First-principles data

Within SevenNet-l3i5 (machine-learned potential), Al₆P₂AsSb₃ in P3m1 is found to have a ΔHf of -0.32 eV atom⁻¹.
Within LDA, PdAu₃Ga₆ in P3m1 is found to have an electronic DOS in a window of about ±0.2 eV centered on the Fermi energy of 0.320 states/eV per atom.
Within r2SCAN, B₃AlN₃Sb in Pm is found to have a ΔHf of -0.35 eV atom⁻¹.
Within r2SCAN+D3(BJ), Na2HgBr4 in Cmmm (remark: doubtful: it includes the strain energy of another functional's geometry) is found to have a ΔHf of -1.45 eV atom⁻¹.
Ga₃AlN₃P in R3m ((0001) plane strained biaxially by -1%) was studied in HSE06, where its calculated bandgap energy equals 0.88 eV.
Within LDA, Tl₂SeCl₄Br₂ in I4/mmm is found to have an average volume per atom of 25.5 A^3/atom.
Within PBEsol, Ba₂PtNiS₆ in Fm3̄m (P = 2 GPa) is found to have an electronic DOS in a window of about ±0.2 eV centered on the Fermi energy of 1.065 states/eV per atom.
Mg₂SnSe₄ in I4̄2m was studied in r2SCAN, where its ΔHf equals -0.99 eV atom⁻¹.
Within r2SCAN, Pb₃Sn₂SSe₄ in R3m is found to have an a-axis lattice constant of 4.295 angstrom, a unit cell dimension c of 52.63 angstrom, a theoretical density of 7.151 g/cm^3, an average nearest-neighbour interatomic distance of 3.017 angstrom, a shortest center-to-vertex distance in the Se coordination polyhedron of 3.013 angstrom and a longest Se–X distance (X = first-shell neighbor) of 3.083 angstrom.
Cr₃Au₇ in C2/m was studied in r2SCAN (remark: not the ground state), where its electronic DOS in a window of about ±0.2 eV centered on the Fermi energy equals 0.379 states/eV per atom, its spin polarisation near the Fermi level equals 19.06 % and its maximum local spin moment equals 4.013 μB.
MoTiSe₃Te in Cm was studied in HSE06, where its calculated bandgap energy equals 0.00 eV.
Within PBEsol, FePt₆Ni in P4/mmm ((001) plane strained biaxially by +3%) is found to have an average volume per atom of 14.4 A^3/atom.
Within PBEsol, Na₄Ag₂I₅Cl in C2/m is found to have a calculated bandgap energy of 2.02 eV.
Cd₄SeTeS₂ in Amm2 ((100) plane strained biaxially by +0.8%) was studied in PBEsol, where its average volume per atom equals 27.8 A^3/atom.
WVS₄ in Cm was studied in r2SCAN+rVV10, where its electronic DOS in a window of about ±0.2 eV centered on the Fermi energy equals 0.435 states/eV per atom.
Se₃S in C2 (ordering with C2 symmetry, 50% of pairs unlike) was studied in rev-vdW-DF2, where its total-energy difference E − E(ordered P1) equals -3.155 meV/atom.